First-principles data

- ZrNb3C4 (Pm-3m): WC DOS near EF (about ±0.2 eV) 0.337 states/eV per atom
- TiNb2C2 (Immm): PBEsol θD from elastic constants 603.2 K